Calculated properties

e + NbO2 → O + NbO+ + 2e (dissociative ionization, gas phase) by r²SCAN-D4//ωB97X-D3(BJ) (remark: not checked against measurements) => thermodynamic threshold (T = 0 K) 14.11 eV
the gas-phase dissociative ionization e⁻ + GeCl(OH) → GeCl + OH⁺ + 2 e⁻ by ωB97M-V//ωB97X-D3(BJ) (remark: not checked against measurements) => thermodynamic threshold (T = 0 K) 17.41 eV
gas-phase dissociative ionization e⁻ + ZrCl3(OMe) → ZrCl2(OMe) + Cl⁺ + 2 e⁻ by B2GP-PLYP-D3(BJ)//ωB97X-D3(BJ) (remark: not checked against measurements) => thermodynamic threshold (T = 0 K) 17.93 eV
electron-induced dipolar dissociation of gaseous CrO2F into O⁻ and CrOF⁺ by CCSD(T)//ωB97X-D3(BJ) (remark: not checked against measurements; some of this molecule's thresholds have a large triples correction; spin-contaminated) => thermodynamic threshold (T = 0 K) 12.72 eV
the gas-phase dissociative ionization e⁻ + FeCpH(CO)2 → FeH(CO)2⁺ + Cp + 2 e⁻ by r²SCAN-D4//ωB97X-D3(BJ) (remark: not checked against measurements; a ground state's spin is unsure; a structure keeps a stray imaginary mode) => thermodynamic threshold (T = 0 K) 12.16 eV
the gas-phase ion-pair formation e⁻ + GeH2(NMe2)2 → GeH(NMe2)2⁺ + H⁻ + e⁻ by ωB97M-V//ωB97X-D3(BJ) (remark: not checked against measurements) => thermodynamic threshold (T = 0 K) 8.49 eV
gas-phase ion-pair formation e⁻ + PGMEA → CH3OCH2CH(O)CH3⁻ + CH3CO⁺ + e⁻, parent molecule: 1-methoxy-2-propyl acetate by ωB97M-V//ωB97X-D3(BJ) (remark: not checked against measurements) => thermodynamic threshold (T = 0 K) 9.23 eV
dissociative electron attachment to gas-phase PHBr yielding PH⁻ + Br by CCSD(T)//ωB97X-D3(BJ) (remark: not checked against measurements) => thermodynamic threshold (T = 0 K) 1.67 eV
dissociative attachment process e + SiH2(NCO) → H⁻ + SiH(NCO) in the gas phase by B2GP-PLYP-D3(BJ)//ωB97X-D3(BJ) (remark: not checked against measurements) => thermodynamic threshold (T = 0 K) 2.03 eV
gas-phase dissociative electron attachment e⁻ + Al(tBu) → Al⁻ + tBu by ωB97M-V//ωB97X-D3(BJ) (remark: not checked against measurements) => thermodynamic threshold (T = 0 K) 2.19 eV
gas-phase dissociative ionization e⁻ + Ta(NtBu)(NMe2)2 → Ta(NMe2)2 + NtBu⁺ (rearranged) + 2 e⁻ by B2GP-PLYP-D3(BJ)//ωB97X-D3(BJ) (remark: not checked against measurements) => thermodynamic threshold (T = 0 K) 12.17 eV
e + HfF2Cl2 → F + HfFCl2+ + 2e (dissociative ionization, gas phase) by ωB97M-V//ωB97X-D3(BJ) (remark: not checked against measurements) => thermodynamic threshold (T = 0 K) 14.74 eV
the gas-phase dissociative electron attachment e⁻ + EtPO3H2 → CH2P(O)(OH)2⁻ + CH3, parent molecule: ethylphosphonic acid by r²SCAN-D4//ωB97X-D3(BJ) (remark: not checked against measurements) => thermodynamic threshold (T = 0 K) 1.82 eV
gas-phase dissociative ionization e⁻ + BMe(OH2) → B(OH2) + CH3⁺ + 2 e⁻ by ωB97M-V//ωB97X-D3(BJ) (remark: not checked against measurements) => thermodynamic threshold (T = 0 K) 13.74 eV
C2H4⁺ + Rh + 2e⁻ fragmentation channel of gas-phase Rh(C2H4) under electron ionization by r²SCAN-D4//ωB97X-D3(BJ) (remark: not checked against measurements; a ground state's spin is unsure; an atom's spin-orbit lowering may be too small) => thermodynamic threshold (T = 0 K) 12.08 eV
OH⁻ + GaH2 fragmentation channel in DEA to gaseous GaH2(OH) by B2GP-PLYP-D3(BJ)//ωB97X-D3(BJ) (remark: not checked against measurements) => thermodynamic threshold (T = 0 K) 2.89 eV
e + SnH(NH2) → H + Sn(NH2)+ + 2e (dissociative ionization, gas phase) by CCSD(T)//ωB97X-D3(BJ) (remark: not checked against measurements) => thermodynamic threshold (T = 0 K) 9.31 eV
gas-phase dissociative electron attachment e⁻ + IrCp(chd) → IrCp⁻ + chd, chd: 1,3-cyclohexadiene by ωB97M-V//ωB97X-D3(BJ) (remark: not checked against measurements) => thermodynamic threshold (T = 0 K) 3.67 eV
the gas-phase dissociative electron attachment e⁻ + CH2I → CHI⁻ + H by B2GP-PLYP-D3(BJ)//ωB97X-D3(BJ) (remark: not checked against measurements) => thermodynamic threshold (T = 0 K) 2.73 eV
the gas-phase dissociative ionization e⁻ + AlMe2I → AlMe2⁺ + I + 2 e⁻ by B2GP-PLYP-D3(BJ)//ωB97X-D3(BJ) (remark: not checked against measurements) => thermodynamic threshold (T = 0 K) 9.87 eV
dissociative attachment process e + (SiCl3)2O → Cl⁻ + SiCl3OSiCl2 in the gas phase, parent molecule: hexachlorodisiloxane by ωB97M-V//ωB97X-D3(BJ) (remark: not checked against measurements) => thermodynamic threshold (T = 0 K) 1.30 eV
DEA reaction of an isolated Si(OH) molecule yielding Si⁻ and neutral OH by CCSD(T)//ωB97X-D3(BJ) (remark: not checked against measurements) => thermodynamic threshold (T = 0 K) 3.62 eV
dissociative electron attachment to gas-phase GaHBr2 yielding GaHBr⁻ + Br by B2GP-PLYP-D3(BJ)//ωB97X-D3(BJ) (remark: not checked against measurements) => thermodynamic threshold (T = 0 K) 1.74 eV
the gas-phase dissociative ionization e⁻ + MoOCl(OEt) → MoOCl⁺ + OEt + 2 e⁻ by PBE0-D3(BJ)//ωB97X-D3(BJ) (remark: not checked against measurements; a structure keeps a stray imaginary mode) => thermodynamic threshold (T = 0 K) 12.29 eV
gas-phase ion-pair formation e⁻ + SnHMe3 → SnHMe2⁺ + CH3⁻ + e⁻ by ωB97M-V//ωB97X-D3(BJ) (remark: not checked against measurements) => thermodynamic threshold (T = 0 K) 9.57 eV
electron-induced dipolar dissociation of gaseous Zn(OH)2 into Zn(OH)⁺ and OH⁻ by CCSD(T)//ωB97X-D3(BJ) (remark: not checked against measurements) => thermodynamic threshold (T = 0 K) 11.17 eV
gas-phase dissociative electron attachment e⁻ + ReO2(OMe) → ReO(OMe) + O⁻ by PBE0-D3(BJ)//ωB97X-D3(BJ) (remark: not checked against measurements) => thermodynamic threshold (T = 0 K) 5.46 eV
gas-phase dissociative ionization e⁻ + InMe2Et → InMe2⁺ + C2H5 + 2 e⁻ by ωB97M-V//ωB97X-D3(BJ) (remark: not checked against measurements) => thermodynamic threshold (T = 0 K) 8.31 eV
gas-phase dissociative ionization e⁻ + ZnEt2(NCMe) → ZnEt2⁺ + MeCN + 2 e⁻, NCMe: acetonitrile by B2GP-PLYP-D3(BJ)//ωB97X-D3(BJ) (remark: not checked against measurements) => thermodynamic threshold (T = 0 K) 8.32 eV
gas-phase dissociative ionization e⁻ + HfF4(PMe3) → HfF3(PMe3) + F⁺ + 2 e⁻ by ωB97M-V//ωB97X-D3(BJ) (remark: not checked against measurements) => thermodynamic threshold (T = 0 K) 24.42 eV
the gas-phase dissociative electron attachment e⁻ + Ir(SiH3)(CO)4 → Ir(CO)4⁻ + SiH3 by r²SCAN-D4//ωB97X-D3(BJ) (remark: not checked against measurements) => thermodynamic threshold (T = 0 K) -0.33 eV
the gas-phase dissociative ionization e⁻ + TaCl4(NC4H8) → TaCl3(NC4H8)⁺ + Cl + 2 e⁻, ligand: pyrrolidino by r²SCAN-D4//ωB97X-D3(BJ) (remark: not checked against measurements) => thermodynamic threshold (T = 0 K) 10.14 eV